optB88-vdW//r2SCAN+rVV10 run on bare (0001) face of ruthenium, tris(acetylacetonato)ruthenium adsorbed on a full inhibitor layer of acetic acid (bound by AcOH → C2H3O2* + ½ H2; 7.6 per nm²), less one molecule per cell,, 1.57 nm² cell (remark: not checked against measurements) finished: molecular adsorption energy (negative if bound) = -1.38 eV
HSE06-D3(BJ)//r2SCAN+rVV10 run on a-HfO2 (6.7 OH/nm²) after the reaction O-H* + Mo(NtBu)2(NMe2)2 → O-Mo(NtBu)2(NMe2)* + HNMe2, H2 adsorbed, 2.39 nm² cell (remark: not checked against measurements; one patch of a glass that a learned potential made; the reference surface relaxed to a lower form) finished: molecular adsorption energy (negative if bound) = -0.10 eV